* Pb6SSe5 in C2/m: revPBE (remark: doubtful: it includes the strain energy of another functional's geometry) energy of formation -0.52 eV per atom
* rock salt cadmium selenide: RPBE energy of formation -0.43 eV per atom [experiment: CdSe (P63mc): formation enthalpy -144.8 kJ/mol, or -0.7504 eV/atom]
* orthorhombic In3P2Sb in Imm2: BLYP energy of formation -0.23 eV per atom
* monoclinic HfGeSiO6 in P2: MACE-MPA-0 (machine-learned potential) energy of formation -2.72 eV per atom
* rhombohedral LaYLu2O6 in R32: PBEsol (remark: doubtful: it includes the strain energy of another functional's geometry) energy of formation -3.45 eV per atom
* Cs2PtI3F3 in Fmm2: PBEsol energy of formation -1.53 eV per atom
* Sn3SiO8 in Pmmm, Pmmm order with 0% unlike pairs: MACE-MPA-0+D3(BJ) (machine-learned potential) energy of formation -2.04 eV per atom
* clausthalite (lead selenide), initial symmetry R3m: rVV10 energy of formation -0.58 eV per atom [experiment: formation enthalpy -0.5332 eV/atom (298 K)]
* tetragonal ordered GeHf0.5Ti0.5O3 in P4/mmm: PBE energy of formation -2.08 eV per atom
* Ca5V5O14 in P1: PBE+U energy of formation -2.88 eV per atom
* rhombohedral La4Ti3O12 in R-3: PW91 (remark: doubtful: it includes the strain energy of another functional's geometry) energy of formation -3.49 eV per atom
* half-Heusler ScPtSb in F-43m: PBE energy of formation -1.16 eV per atom
* trigonal ordered ReS1.25Se0.75 in P3m1: optB88-vdW (remark: doubtful: it includes the strain energy of another functional's geometry) energy of formation -0.28 eV per atom
* trigonal ordered W0.5Mo0.5Se1.5Te0.5 in P3m1: PBE (remark: doubtful: it includes the strain energy of another functional's geometry) energy of formation -0.45 eV per atom
* Hg2AgF3 in P-3m1: SevenNet-0 (machine-learned potential) energy of formation -0.94 eV per atom
* monoclinic Mg7SeSTe5 in Cm: LDA energy of formation -0.97 eV per atom
* SrAl2SnO6 in R32: SCAN (remark: doubtful: it includes the strain energy of another functional's geometry) energy of formation -2.75 eV per atom
* rhombohedral ordered Mg0.2Zn0.8O in R3m: PBE energy of formation -1.67 eV per atom
* CdZnSe2 in P3m1: PBEsol energy of formation -0.59 eV per atom
* rhombohedral KBiO2 in R-3m: PBE energy of formation -1.29 eV per atom
* AgO in P21/c: LDA (remark: doubtful) energy of formation -0.33 eV per atom [experiment: formation enthalpy -5.8 kcal/mol for Ag2O2 (298 K)]
* cubic ordered Ga0.25Al0.75N in P-43m: r²SCAN energy of formation -1.37 eV per atom
* trigonal LiMgCrF6 in P321: PBE+U energy of formation -3.37 eV per atom
* TlPbCl2Br in Pmma: LDA energy of formation -1.08 eV per atom